GGA-PBEsol run on ordered Mg₀.₂₅Zn₀.₇₅O (P3m1) finished: lattice constant a = 3.250 Å, lattice constant c = 20.75 Å
r²SCAN run on Ge2Si7C3 (Cm) finished: lattice constant a = 12.98 Å, lattice constant b = 3.465 Å, lattice constant c = 8.562 Å